{"formula": "cotunnite hafnia", "sg": "Pnma", "case": "Hf self-interstitial (Hf_i)", "xc": "r2SCAN with HSE06 band edges", "remark": "further charges may be stable", "number of unpaired electrons in the +4 charge state": 0.00, "number of unpaired electrons in the +3 charge state": 1, "number of unpaired electrons in the +2 charge state": 0.00}
{"formula": "Ca3Al2As4", "sg": "C2/c", "case": "V on Al's site", "xc": "r2SCAN with HSE06 band edges", "number of unpaired electrons in the +1 charge state": 1, "number of unpaired electrons in the 0 charge state": 2, "number of unpaired electrons in the -1 charge state": 3, "number of unpaired electrons in the -2 charge state": 4}
{"formula": "La3BO3N2", "sg": "Pnma", "case": "Be substituting for B (BeB)", "xc": "r2SCAN with HSE06 band edges", "number of unpaired electrons in the 0 charge state": 1, "number of unpaired electrons in the -1 charge state": 0.00}
{"formula": "brannerite-type zinc metavanadate", "case": "F substituting for O (F_O), site 4i at 0.35 0 0.89", "xc": "r2SCAN with HSE06 band edges", "number of unpaired electrons in the +1 charge state": 0.00, "number of unpaired electrons in the 0 charge state": 1}
{"formula": "wurtzite AlN", "sg": "P63mc", "case": "N vacancy", "xc": "r2SCAN with HSE06 band edges", "number of unpaired electrons in the +3 charge state": 0.00, "number of unpaired electrons in the +2 charge state": 1, "number of unpaired electrons in the +1 charge state": 0.00, "number of unpaired electrons in the 0 charge state": 1, "number of unpaired electrons in the -1 charge state": 0.00, "number of unpaired electrons in the -2 charge state": 1}
{"formula": "α-TiY2O5", "case": "O vacancy (VO), site 4c at 0.27 0.25 0.38", "xc": "r2SCAN with HSE06 band edges", "remark": "further charges may be stable", "number of unpaired electrons in the +2 charge state": 0.00, "number of unpaired electrons in the +1 charge state": 1, "number of unpaired electrons in the 0 charge state": 0.00}
{"formula": "WSb2O6", "sg": "P-1", "case": "Sb-on-W antisite defect (SbW), site 2i at 0.27 0.77 -0.0", "xc": "r2SCAN with HSE06 band edges", "remark": "further charges may be stable", "number of unpaired electrons in the 0 charge state": 1, "number of unpaired electrons in the -1 charge state": 0.00}
{"formula": "calcium chromate (CaCrO4)", "sg": "I41/amd", "case": "C substituting for O (CO)", "xc": "r2SCAN with HSE06 band edges", "remark": "further charges may be stable", "number of unpaired electrons in the +4 charge state": 0.00, "number of unpaired electrons in the +2 charge state": 0.00, "number of unpaired electrons in the +1 charge state": 1}
{"formula": "CaAl4O7", "sg": "C2/c", "case": "interstitial Ca", "xc": "r2SCAN with HSE06 band edges", "remark": "further charges may be stable", "number of unpaired electrons in the +2 charge state": 0.00, "number of unpaired electrons in the +1 charge state": 1}
{"formula": "K2ZrB2O6", "sg": "R-3m", "case": "Zr self-interstitial (Zr_i)", "xc": "r2SCAN with HSE06 band edges", "remark": "further charges may be stable", "number of unpaired electrons in the +4 charge state": 0.00, "number of unpaired electrons in the +3 charge state": 1, "number of unpaired electrons in the +2 charge state": 0.00, "number of unpaired electrons in the +1 charge state": 1}
{"formula": "Na2Ta4O11", "sg": "R-3c", "case": "Ti on Ta's site, site 18e at 0.36 0 0.25", "xc": "r2SCAN with HSE06 band edges", "number of unpaired electrons in the +2 charge state": 1, "number of unpaired electrons in the +1 charge state": 0.00, "number of unpaired electrons in the -1 charge state": 0.00, "number of unpaired electrons in the -2 charge state": 1}
{"formula": "CaBa2C6O6N6", "sg": "R-3", "case": "N-on-O antisite defect (NO)", "xc": "r2SCAN with HSE06 band edges", "number of unpaired electrons in the +1 charge state": 2, "number of unpaired electrons in the 0 charge state": 1, "number of unpaired electrons in the -1 charge state": 0.00}
{"formula": "MgZn2As2O8", "sg": "P21/c", "case": "N substituting for O (NO), site 4e at 0.21 0.57 0.14", "xc": "r2SCAN with HSE06 band edges", "remark": "further charges may be stable", "number of unpaired electrons in the 0 charge state": 1, "number of unpaired electrons in the -1 charge state": 0.00}
{"formula": "GaAl2N3", "sg": "Cm", "case": "N vacancy, site 2a at 0.85 0 0.82", "xc": "r2SCAN with HSE06 band edges", "remark": "further charges may be stable", "number of unpaired electrons in the +3 charge state": 0.00, "number of unpaired electrons in the +1 charge state": 0.00, "number of unpaired electrons in the 0 charge state": 1, "number of unpaired electrons in the -1 charge state": 0.00}
{"formula": "K2Pb(OH)6", "sg": "R-3", "case": "interstitial H", "xc": "r2SCAN with HSE06 band edges", "number of unpaired electrons in the +1 charge state": 0.00, "number of unpaired electrons in the 0 charge state": 1, "number of unpaired electrons in the -1 charge state": 0.00}
{"formula": "AlZn2CuS4", "sg": "I-42m", "case": "Si substituting for Al (SiAl)", "xc": "r2SCAN with HSE06 band edges", "number of unpaired electrons in the +1 charge state": 0.00, "number of unpaired electrons in the 0 charge state": 1, "number of unpaired electrons in the -1 charge state": 0.00}
{"formula": "Al2Fe3Si3", "sg": "P-1", "case": "H interstitial (H_i)", "xc": "r2SCAN with HSE06 band edges", "number of unpaired electrons in the +1 charge state": 0.00, "number of unpaired electrons in the 0 charge state": 1}
{"formula": "α-Mg2V2O7", "sg": "P21/c", "case": "interstitial O", "xc": "r2SCAN with HSE06 band edges", "number of unpaired electrons in the +2 charge state": 2, "number of unpaired electrons in the 0 charge state": 0.00, "number of unpaired electrons in the -2 charge state": 0.00}
{"formula": "Ta3LaO9", "sg": "Pnma", "case": "Ti substituting for Ta (TiTa), site 4a at 0 0 0", "xc": "r2SCAN with HSE06 band edges", "remark": "further charges may be stable", "number of unpaired electrons in the -1 charge state": 0.00, "number of unpaired electrons in the -2 charge state": 1}
{"formula": "In7GaP8", "sg": "F-43m", "case": "P on Ga's site", "xc": "r2SCAN+rVV10 with HSE06 band edges", "remark": "further charges may be stable", "number of unpaired electrons in the +2 charge state": 0.00, "number of unpaired electrons in the +1 charge state": 1, "number of unpaired electrons in the 0 charge state": 0.00}
{"formula": "sodium tetrasulfide (NaS2)", "sg": "I-42d", "case": "Na vacancy (VNa), site 8d at 0.27 0.25 0.12", "xc": "r2SCAN with HSE06 band edges", "remark": "further charges may be stable", "number of unpaired electrons in the 0 charge state": 1, "number of unpaired electrons in the -1 charge state": 0.00}
{"formula": "BeCu2SiS4", "sg": "I-42m", "case": "Si-on-Be antisite defect (SiBe)", "xc": "r2SCAN with HSE06 band edges", "remark": "further charges may be stable", "number of unpaired electrons in the +2 charge state": 0.00, "number of unpaired electrons in the +1 charge state": 1, "number of unpaired electrons in the 0 charge state": 0.00, "number of unpaired electrons in the -2 charge state": 0.00}
{"formula": "KZn2BO3Cl2", "sg": "R32", "case": "Cl vacancy (VCl)", "xc": "r2SCAN with HSE06 band edges", "number of unpaired electrons in the +1 charge state": 0.00, "number of unpaired electrons in the 0 charge state": 1, "number of unpaired electrons in the -1 charge state": 0.00}
{"formula": "Zn3YN3", "sg": "P63/mmc", "case": "Cr substituting for Zn (CrZn), site 4f at 1/3 2/3 0.63", "xc": "r2SCAN with HSE06 band edges", "number of unpaired electrons in the +3 charge state": 1, "number of unpaired electrons in the +2 charge state": 2, "number of unpaired electrons in the +1 charge state": 3, "number of unpaired electrons in the 0 charge state": 4}
{"formula": "AuAsO4", "sg": "C2/c", "case": "O self-interstitial (O_i)", "xc": "r2SCAN with HSE06 band edges", "remark": "further charges may be stable", "number of unpaired electrons in the +1 charge state": 1, "number of unpaired electrons in the 0 charge state": 0.00, "number of unpaired electrons in the -1 charge state": 1}
{"formula": "ScPSe3S", "sg": "P-1", "case": "F substituting for S (FS)", "xc": "r2SCAN+rVV10 with HSE06 band edges", "number of unpaired electrons in the +1 charge state": 0.00, "number of unpaired electrons in the 0 charge state": 1, "number of unpaired electrons in the -1 charge state": 0.00}
{"formula": "pyrite-type GeN2", "case": "N vacancy (VN)", "xc": "r2SCAN with HSE06 band edges", "number of unpaired electrons in the -1 charge state": 0.00, "number of unpaired electrons in the -2 charge state": 1, "number of unpaired electrons in the -3 charge state": 0.00}
{"formula": "InY3O6", "sg": "R-3", "case": "O vacancy (VO), site 18f at 0.03 0.21 0.4", "xc": "r2SCAN with HSE06 band edges", "remark": "further charges may be stable", "number of unpaired electrons in the +2 charge state": 0.00, "number of unpaired electrons in the +1 charge state": 1, "number of unpaired electrons in the 0 charge state": 0.00}
{"formula": "ordered Ga0.25Al0.75Sb", "sg": "P-43m", "case": "Fe substituting for Ga (FeGa)", "xc": "r2SCAN+rVV10 with HSE06 band edges", "number of unpaired electrons in the 0 charge state": 5, "number of unpaired electrons in the -1 charge state": 4}
{"formula": "B1 magnesium selenide", "case": "Sc substituting for Mg (ScMg)", "xc": "r2SCAN with HSE06 band edges", "remark": "further charges may be stable", "number of unpaired electrons in the +1 charge state": 0.00, "number of unpaired electrons in the 0 charge state": 1}
{"formula": "Ag2Al2TeSe3", "sg": "C2", "case": "Fe on Al's site", "xc": "r2SCAN+rVV10 with HSE06 band edges", "number of unpaired electrons in the 0 charge state": 5, "number of unpaired electrons in the -1 charge state": 4}
{"formula": "Rb2In2Te6O16", "sg": "P-1", "case": "In-on-Rb antisite defect (InRb)", "xc": "r2SCAN with HSE06 band edges", "remark": "further charges may be stable", "number of unpaired electrons in the +2 charge state": 0.00, "number of unpaired electrons in the +1 charge state": 1, "number of unpaired electrons in the 0 charge state": 0.00}